{"formula": "NaAlSnTeSe3", "sg": "P1, #1", "case": "at 6 GPa", "xc": "optB86b-vdW", "cell volume per atom [Å³/atom]": 24.4}
{"formula": "Zr2Ta2CN", "sg": "P2/m, #10", "xc": "DFT-PBEsol", "lowest zone-center optical phonon frequency (negative if imaginary) [cm-1]": 94.35, "e-ph coupling constant": 0.504, "electronic mean free path ℓ at 300 K [nm]": 4.007}
{"formula": "CaTi2N3", "sg": "Immm, #71", "xc": "DFT-r2SCAN", "e-ph coupling constant": 0.369, "electronic mean free path ℓ at 300 K [nm]": 5.053}
{"formula": "YAgPb2S4", "sg": "P2/m, #10", "xc": "DFT-HSE06", "average electron effective mass [m_0]": 0.31}
{"formula": "VFe4AlSn2", "sg": "R-3m", "xc": "DFT-HSE06", "calculated minimum direct band gap [eV]": 1.368}
{"formula": "ScTe2", "sg": "P-1, #2", "xc": "DFT-r2SCAN", "cell parameter a [Å]": 4.156, "length of lattice vector b [Å]": 5.844, "c [Å]": 8.033, "theoretical density [g/cm3]": 5.348, "mean nearest-neighbour distance [Å]": 2.865, "average Te nearest-neighbor distance [Å]": 2.839}
{"formula": "CuNb2O6", "sg": "P-1, #2", "xc": "PBEsol+DMFT", "remark": "not the ground state", "maximum long-time d-shell magnetic moment in the paramagnetic phase [μ_B]": 0.843, "largest instantaneous d-electron local moment [μ_B]": 0.941}
{"formula": "VCoGe", "sg": "P6_3/mmc, #194", "xc": "DFT-r2SCAN", "cell volume per atom [Å³/atom]": 12.2}